{"compound": "Zr3Nb4N7", "space_group": "Cm, monoclinic", "system": "neutral Zr vacancy defect (site 1 of 3), calculated in a cell of 42 atoms", "method": "HISS", "near-Fermi-level density of states (DOS, window half-width ≈ 0.4 eV) [states/eV per atom]": 0.126}